Formula	Symmetry	Case	Theory	Result
Y2CoZnC	P4/mmm	-	PET-OMat-S (machine-learned potential)	formation energy -0.41 eV/atom
RbK₂H₂F	I4/mmm, no. 139	+0.75% (001) biaxial strain	r2SCAN	volume 22.7 Å³/atom
HfTaAu	P4/nmm	-	MACE-MPA-0 (machine-learned potential)	volume 19.0 Å³/atom
γ-P₃N₅	-	-2% [100] uniaxial strain	DD-r²SCANH	calculated smallest direct gap 5.572 eV
Mg₂Cd₂Zn₂TeSe₅	Pm, no. 6	-	PBEsol	longitudinal speed of sound in a polycrystal 3.867 km/s; transverse speed of sound in a polycrystal 1.844 km/s; elastic Debye temperature 207.0 K
BaMoAsO6	P312	-	r²SCAN+SOC	net magnetic moment 0.11 μB/atom
Mg₂NiCu	Fm3̄m, no. 225	-	PET-OMat-S (machine-learned potential)	shear modulus (Hill average) 33.84 GPa; Young's modulus (Hill average) 89.02 GPa; elastic constant C11 97.70 GPa; elastic constant C12 71.65 GPa; elastic constant C44 62.73 GPa; Poisson's ratio (Hill average) 0.315
PdNi₂AuSn₂	Cmmm, no. 65	-	AM05	calculated band gap 0.00 eV